DFT results

PET-OMAD-S (machine-learned potential) gives a neutral barium antisite on the magnesium site in BaMgGa$_{3}$ (I-4m2, no. 119) (vs. pure elements, 25 atoms/cell) a formation enthalpy of 1.22 eV.
PBEsol+DMFT predicts that Cr$_{3}$W$_{4}$CN$_{6}$ (P3m1, no. 156) has a maximum PM-phase persistent d-shell moment of 1.639 μB and a max. d-shell μ$_{inst}$ of 2.503 μB.
rev-vdW-DF2 predicts that GeBi$_{2}$Te$_{4}$ (R-3m, no. 166) has a calculated largest spacing between adjacent energy levels near the Fermi level of 0.503 eV and a calculated E$_{LUMO}$ − E$_{HOMO}$ of 0.503 eV. When it is measured, the band gap is 0.19 eV (trigonal).
PBEsol+SOC predicts that ruthenium on the yttrium site in fergusonite YNbO$_{4}$ (C2/c, no. 15) (1 out of 4) has a total magnetic moment per cell of 4.959 μB, a largest single-site spin moment (m$_{max}$) of 3.642 μB and a maximum absolute site-resolved orbital moment m$_{orb}$ of 0.044 μB.